| compound | method | distance to the nearest B atom (at the easiest hop's saddle) [Å] | height above the clean surface's outermost atom (at the easiest hop's saddle) [Å] | Bader charge (at the easiest hop's saddle) [e] | magnitude of its Hirshfeld spin moment (at the easiest hop's saddle) [μB] |
|---|---|---|---|---|---|
| a single Al adatom on monolayer h-BN under 3% of biaxial tension | r2SCAN+rVV10 | 2.94 | 2.82 | 0.08 | 0.79 |